DFT results

[DFT-r2SCAN] In1 S3 Y1 [P2_1/m, monoclinic], neutral missing In atom (v_In): change of the net moment by a vacancy = 1 μB